First-principles data

Cu2AlBS4 (I-4, tetragonal), +1.6% equibiaxial strain in (001) by HSE06 -> atomic volume 16.6 Å³/atom
Pd2CuSn4 (R-3m, rhombohedral), strained +3.6% in shear between [0001] and [1-100] by AM05 -> N(E) within ~0.2 eV of EF 0.374 states/eV per atom
Cu2InGaSe4 (I-4, tetragonal), uniaxially strained by +2% along [110], zero transverse strain by HSE06 -> calculated electronic band gap 1.01 eV
Ni2AgGa (I4/mmm) by PBEsol -> incompressibility 173 GPa